CsIBr2 (space group R-3m)
functional: DFT (r2SCAN)
average volume per atom: 41 A^3/atom